Simulation summary

We ran DFT (LDA) on the (100) surface of Co2WSi2 in I4/mmm (7.0 Å film) (remark: doubtful: it includes the strain energy of another functional's geometry) and found that its surface energy is 2.73 J/m². When a (010) slab of monoclinic LuSeO<sub>3</sub>F in P2<sub>1</sub>/m, No. 11 (3.4 Å thick film) is calculated with PET-OMat-S (machine-learned potential), the surface energy is 0.55 J/m². When a (010) slab of orthorhombic Cd<sub>3</sub>S<sub>2</sub>Se in Fdd2, No. 43 (18.8 Å thick film) is calculated with DFT (LDA) (remark: doubtful: it includes the strain energy of another functional's geometry), the surface energy is 0.47 J/m². When a (110) slab of tetragonal Ti<sub>2</sub>W in I4/mmm, No. 139 (6.8 Å thick film) is calculated with hybrid DFT (HSE06) (remark: doubtful: it includes the strain energy of another functional's geometry), the surface energy is 2.40 J/m². We ran DFT-PBEsol on a (010) slab of monoclinic V<sub>6</sub>Mo<sub>2</sub>Mn in C2/m, No. 12 (4.3 Å thick film) and found that its surface energy is 2.97 J/m². We ran HISS on the (101) surface of BaFe2Si2 in I4/mmm (11.4 Å film) (remark: doubtful: it includes the strain energy of another functional's geometry) and found that its surface energy is -1.41 J/m². We ran DFT (r2SCAN) on a (11-20) slab of hexagonal ScVB<sub>4</sub> in P6/mmm, No. 191 (4.5 Å thick film) and found that its surface energy is 3.43 J/m². When a (100) slab of tetragonal ScHfIr<sub>2</sub> in I4/mmm, No. 139 (4.4 Å thick film) is calculated with r²SCAN+D3(BJ) (remark: doubtful: it includes the strain energy of another functional's geometry), the surface energy is 2.19 J/m². We ran SCAN on the (001) surface of RbO4I in I41/a (9.7 Å film) (remark: doubtful: it includes the strain energy of another functional's geometry) and found that its surface energy is 0.19 J/m². We ran r²SCAN+SOC on the (10-10) surface of Sc3IrRh2Sn3 in P-62m (19.2 Å film) (remark: doubtful: it includes the strain energy of another functional's geometry) and found that its surface energy is 1.46 J/m². When a (010) slab of orthorhombic MgPb<sub>2</sub>Sn<sub>2</sub>Se<sub>5</sub> in Imm2, No. 44 (12.0 Å thick film) is calculated with HSEsol (remark: doubtful: it includes the strain energy of another functional's geometry), the surface energy is 0.14 J/m². We ran DFT (LDA) on a (11-20) slab of hexagonal MgPbSSe in P-6m2, No. 187 (10.0 Å thick film) (remark: doubtful: it includes the strain energy of another functional's geometry) and found that its surface energy is 0.69 J/m².